DFT results

Crystal & Space group & Case & Method & First-shell Ge bond distance (max.) [Å] & Volume change [%] \\
\hline
monoclinic ordered CGe$_{0.5}$Si$_{0.5}$ & C2/m & P = 1.5 GPa & DFT (PBE) & 2.081 & -1.101 \\